Calculated properties

* reaction Co(iPr-amd)2(g) + AlI3(g) → CoAl(s) + 2 CH3CN(g) + 7/2 C2H4(g) + 2 HCN(g) + 3/2 I2(g) + 3 CH4(g), iPr-amd: N,N'-diisopropylacetamidinate: optB88-vdW//rev-vdW-DF2 (remark: this method missed its lab check, putting depositions too far uphill) reaction energy (electronic) 7.67 eV, thermodynamic driving force as ΔG of reaction at 200 °C, each gas at 1 bar -0.67 eV, thermodynamic driving force as ΔG of reaction at 300 °C, each gas at 1 bar -2.22 eV, thermodynamic driving force as ΔG of reaction at 400 °C, each gas at 1 bar -3.74 eV
* the reaction 11/4 Mo3Si(s) + SiH3CH3(g) → 5/4 Mo5Si3(s) + Mo2C(s) + 3 H2(g): r2SCAN+rVV10//rev-vdW-DF2 (remark: not checked against measurements) reaction energy (electronic) -0.08 eV, thermodynamic driving force as ΔG of reaction at 200 °C, each gas at 1 bar -1.39 eV, thermodynamic driving force as ΔG of reaction at 300 °C, each gas at 1 bar -1.59 eV, thermodynamic driving force as ΔG of reaction at 400 °C, each gas at 1 bar -1.80 eV
* reaction 5 Al(C2H5)3(g) + TaI5(g) → Ta(s) + 5 Al(C2H5)2I(g) + 5/2 C2H4(g) + 5/2 C2H6(g): optB88-vdW//rev-vdW-DF2 (remark: this method missed its lab check, putting depositions too far uphill) reaction energy (electronic) -1.63 eV, thermodynamic driving force as ΔG of reaction at 200 °C, each gas at 1 bar -4.42 eV, thermodynamic driving force as ΔG of reaction at 300 °C, each gas at 1 bar -4.98 eV, thermodynamic driving force as ΔG of reaction at 400 °C, each gas at 1 bar -5.52 eV
* the reaction 7 AlH3(N(CH3)3)(g) + TiF4(g) → Al3Ti(s) + 4 AlH2F(g) + 7 N(CH3)3(g) + 13/2 H2(g): r2SCAN+rVV10//rev-vdW-DF2 (remark: this method missed its lab check, putting depositions too far uphill) reaction energy (electronic) 3.09 eV, thermodynamic driving force as ΔG of reaction at 200 °C, each gas at 1 bar -3.41 eV, thermodynamic driving force as ΔG of reaction at 300 °C, each gas at 1 bar -4.64 eV, thermodynamic driving force as ΔG of reaction at 400 °C, each gas at 1 bar -5.88 eV
* formation of solid IrAl from IrCl(CO)₃(g) and 2 Al(CH₃)₃(g) with release of Al(CH₃)₂Cl(g), 3 CO(g) and 4 CH₃(g): optB88-vdW//rev-vdW-DF2 (remark: this method missed its lab check, putting depositions too far uphill) reaction energy (electronic) 6.00 eV, thermodynamic driving force as ΔG of reaction at 200 °C, each gas at 1 bar 2.35 eV, thermodynamic driving force as ΔG of reaction at 300 °C, each gas at 1 bar 1.69 eV, thermodynamic driving force as ΔG of reaction at 400 °C, each gas at 1 bar 1.04 eV
* reaction RuCl₂(CO)₃(g) + 8 Al(CH₃)₃(g) → RuAl₆(s) + 2 AlCl(g) + 3 CO(g) + 24 CH₃(g): rev-vdW-DF2 (remark: this method missed its lab check, putting depositions too far uphill) reaction energy (electronic) 43.75 eV, thermodynamic driving force as ΔG of reaction at 200 °C, each gas at 1 bar 28.82 eV, thermodynamic driving force as ΔG of reaction at 300 °C, each gas at 1 bar 26.17 eV, thermodynamic driving force as ΔG of reaction at 400 °C, each gas at 1 bar 23.57 eV
* reaction 1/2 [NiCl2]2(g) + 3 SiH3CH3(g) → NiSi2(s) + SiCl2(g) + 3 H2(g) + 3 CH4(g): optB88-vdW//rev-vdW-DF2 (remark: this method missed its lab check, putting depositions too far uphill) reaction energy (electronic) -2.84 eV, thermodynamic driving force as ΔG of reaction at 200 °C, each gas at 1 bar -4.45 eV, thermodynamic driving force as ΔG of reaction at 300 °C, each gas at 1 bar -4.78 eV, thermodynamic driving force as ΔG of reaction at 400 °C, each gas at 1 bar -5.11 eV
* the reaction MoH2Cp2(g) + 4 SiH3Cl(g) → MoSi2(s) + CpH(g) + 2 SiCl2(g) + 5/2 C2H2(g) + 13/2 H2(g): rev-vdW-DF2 (remark: this method missed its lab check, putting depositions too far uphill) reaction energy (electronic) 6.28 eV, thermodynamic driving force as ΔG of reaction at 200 °C, each gas at 1 bar 1.27 eV, thermodynamic driving force as ΔG of reaction at 300 °C, each gas at 1 bar 0.33 eV, thermodynamic driving force as ΔG of reaction at 400 °C, each gas at 1 bar -0.62 eV